## CoCuIn2 (P4/mmm)
LAK results
remark: not the ground state; doubtful: it includes the strain energy of another functional's geometry
formation energy: 0.2 eV atom⁻¹

## Ca2HfSnO6 (Amm2)
MACE-MPA-0 (machine-learned potential) results
formation energy: -2.9 eV atom⁻¹

## L12 AuAg3 (Pm-3m)
PW91 results
formation energy: 0.0 eV atom⁻¹

## NbCrSi (P3m1)
GGA-PBEsol results
formation energy: 0.2 eV atom⁻¹

## TiSiO4 (F-43m)
r²SCAN results
remark: doubtful: it includes the strain energy of another functional's geometry
formation energy: -3.1 eV atom⁻¹

## KLaCrO4 (Cmmm), in the ferromagnetic phase
GGA-PBE results
formation energy: -2.4 eV atom⁻¹

## HfRu5N6 (P-6m2)
WC results
remark: doubtful: it includes the strain energy of another functional's geometry
formation energy: 0.4 eV atom⁻¹

## GaYN2 (P-4m2)
PET-OMat-S (machine-learned potential) results
formation energy: -0.9 eV atom⁻¹

## CoIrSi4 (R-3m)
PET-OMat-S (machine-learned potential) results
formation energy: -0.5 eV atom⁻¹

## TiSiC2 (R3m)
DFT-LDA results
remark: doubtful: it includes the strain energy of another functional's geometry
formation energy: -0.1 eV atom⁻¹

## BaMgF4 (R-3m)
SevenNet-0 (machine-learned potential) results
formation energy: -3.5 eV atom⁻¹

## Mo3ReS8 (P-6m2)
PBE+D3(BJ) results
formation energy: -0.8 eV atom⁻¹

## PbCdS2 (R3m)
DFT-LDA results
formation energy: -0.5 eV atom⁻¹

## ordered Ta0.5Nb0.5S4 (P422)
GGA-PBE results
formation energy: -0.6 eV atom⁻¹

## HfNb2N3 (P-3m1)
PET-OMat-S (machine-learned potential) results
formation energy: -1.2 eV atom⁻¹

## LaAg2 (P6/mmm)
SCAN results
remark: doubtful: it includes the strain energy of another functional's geometry
formation energy: -0.3 eV atom⁻¹